First-principles data

LaIr2B2N (I4/mmm), S substituting for N, 1 in 5; r²SCAN; D(E) averaged from about 0.4 eV below to about 0.4 eV above E$_{F}$: 0.154 states/eV per atom
Sr2TiOsO6 (Fm-3m); HSE06; D(E) averaged from about 0.4 eV below to about 0.4 eV above E$_{F}$: 0.434 states/eV per atom
Sn$_{3}$Y$_{10}$Te$_{3}$ (P$\bar{6}$2m, no. 189), $\mathrm{Sn_{Te}}$[0], 32-atom cell; r²SCAN; D(E) averaged from about 0.4 eV below to about 0.4 eV above E$_{F}$: 0.704 states/eV per atom
L10 CuAu (P4/mmm, no. 123); optPBE-vdW; D(E) averaged from about 0.4 eV below to about 0.4 eV above E$_{F}$: 0.272 states/eV per atom
Ta2CrB2 (P4/mbm), Ti substituting for Cr, 1 in 6; GGA-PBEsol; D(E) averaged from about 0.4 eV below to about 0.4 eV above E$_{F}$: 0.317 states/eV per atom
SnPdAu$_{2}$ (I$\bar{4}$m2, no. 119), $\mathrm{Cd_{Pd}}$, 1 in 8; r2SCAN+SOC (remark: doubtful); D(E) averaged from about 0.4 eV below to about 0.4 eV above E$_{F}$: 0.390 states/eV per atom
D019 Co$_{3}$Mo (P6$_{3}$/mmc, no. 194), $\mathrm{Al_{Mo}}$, 25% Al; SOGGA; D(E) averaged from about 0.4 eV below to about 0.4 eV above E$_{F}$: 1.112 states/eV per atom; cell spin magnetic moment: 0.000 Bohr magnetons; maximum local spin moment: 0.000 Bohr magnetons
NbRu2Al (Fm-3m), Sn substituting for Al, 1 in 8; mBEEF; D(E) averaged from about 0.4 eV below to about 0.4 eV above E$_{F}$: 0.334 states/eV per atom
ordered CaPd$_{2}$Sn$_{0.5}$Ge$_{1.5}$ (C222, no. 21), $\mathrm{Zn_{Ge}}$ (4-fold site), 1 in 9; r²SCAN; D(E) averaged from about 0.4 eV below to about 0.4 eV above E$_{F}$: 0.453 states/eV per atom
Co$_{7}$Ge$_{2}$Si$_{2}$ (P$\bar{6}$m2, no. 187), $\mathrm{V_{Co}}$[0] (next to 5 Co, 3 Ge and 3 Si), 33-atom cell; r²SCAN; D(E) averaged from about 0.4 eV below to about 0.4 eV above E$_{F}$: 0.715 states/eV per atom; spin polarization ratio near the Fermi energy: -37.64 %; maximum local spin moment: 1.978 Bohr magnetons
L12 Pt$_{3}$Mn, $\mathrm{Ga_{Mn}}$, 1 in 8; GGA-PBEsol; D(E) averaged from about 0.4 eV below to about 0.4 eV above E$_{F}$: 0.775 states/eV per atom; spin polarization ratio near the Fermi energy: 31.01 %; cell spin magnetic moment: 28.91 Bohr magnetons; maximum local spin moment: 3.668 Bohr magnetons
TlCu$_{4}$S$_{3}$ (P4/mmm, no. 123); r²SCAN; D(E) averaged from about 0.4 eV below to about 0.4 eV above E$_{F}$: 0.484 states/eV per atom
PtAg3 (Pm-3m); r²SCAN; D(E) averaged from about 0.4 eV below to about 0.4 eV above E$_{F}$: 0.292 states/eV per atom
ZrLa$_{7}$ (Fm$\bar{3}$m, no. 225); r²SCAN; D(E) averaged from about 0.4 eV below to about 0.4 eV above E$_{F}$: 1.481 states/eV per atom
InAu$_{6}$Mg (P$\bar{6}$m2, no. 187), $\mathrm{Au_{i}}$[0], 24-atom cell; GGA-PBEsol; D(E) averaged from about 0.4 eV below to about 0.4 eV above E$_{F}$: 0.289 states/eV per atom
Al$_{7}$Au$_{16}$Ge (Cmmm, no. 65), middle pair; HSE06; D(E) averaged from about 0.4 eV below to about 0.4 eV above E$_{F}$: 0.210 states/eV per atom
ZrHf$_{4}$CN$_{4}$ (I4mm, no. 107), $\mathrm{S_{N}}$ (site 1 of 4), 1 in 20; r²SCAN; D(E) averaged from about 0.4 eV below to about 0.4 eV above E$_{F}$: 0.260 states/eV per atom
Mo$_{5}$Nb (C2/m, no. 12), $\mathrm{Hf_{Nb}}$, 1 in 6; GGA-PBEsol; D(E) averaged from about 0.4 eV below to about 0.4 eV above E$_{F}$: 0.590 states/eV per atom
Y$_{5}$Si$_{3}$ (P6$_{3}$/mcm, no. 193), $\mathrm{Ag_{Y}}$ (8-fold site), 1 in 30; BEEF-vdW; D(E) averaged from about 0.4 eV below to about 0.4 eV above E$_{F}$: 0.644 states/eV per atom
Ti$_{3}$WO$_{8}$ (P2/m, no. 10), $\mathrm{W_{Ti}}$[0] (site 1 of 2), 24-atom cell; HSE06 (remark: doubtful: the cells may differ in a second way, such as a distortion that only some of them made, so their differences needn't come from the stated change); D(E) averaged from about 0.4 eV below to about 0.4 eV above E$_{F}$: 0.236 states/eV per atom
orthorhombic CoSe2 (Pnnm), Al substituting for Co, 1 in 8; optPBE-vdW; D(E) averaged from about 0.4 eV below to about 0.4 eV above E$_{F}$: 0.706 states/eV per atom
enargite-type Cu$_{3}$SbS$_{4}$, $\mathrm{Nb_{Sb}}$, 1 in 4; r²SCAN; D(E) averaged from about 0.4 eV below to about 0.4 eV above E$_{F}$: 0.181 states/eV per atom
Pt$_{7}$Mn (I4/mmm, no. 139), $\mathrm{V_{Pt}}$[0] (site 1 of 3), 32-atom cell; GGA-PBEsol; D(E) averaged from about 0.4 eV below to about 0.4 eV above E$_{F}$: 1.071 states/eV per atom; spin polarization ratio near the Fermi energy: -0.16 %; maximum local spin moment: 3.882 Bohr magnetons
SnVHf$_{10}$Sb$_{4}$ (C2, no. 5), $\mathrm{W_{Hf}}$ (6-fold site), 1 in 20; HSE06; D(E) averaged from about 0.4 eV below to about 0.4 eV above E$_{F}$: 0.547 states/eV per atom